Computed values

fluorinated monoclinic ZrO2(-111), with 18.0 F per nm², recoil ejection of ZrF from the surface, kick along the outward normal to the group ZrF as a whole with ligands that it shared with its neighbours, which has 3 Zr-O, 3 Zr-F and 1 F-Zr bonds to the surface and whose Zr lies 2.30 Å below the highest atom, 1.33 nm² cell at 0 K by DFT-r2SCAN → mean length of its Zr-O bonds to the surface (before the kick) 2.07 Å, mean length of its Zr-F bonds to the surface (before the kick) 2.20 Å, length of its F-Zr bond to the surface (before the kick) 2.35 Å, Zr-F bond length within the group (before the kick) 2.02 Å, total Bader charge of the group (before the kick) 1.99 e, Bader charge of the kicked Zr (before the kick) 2.71 e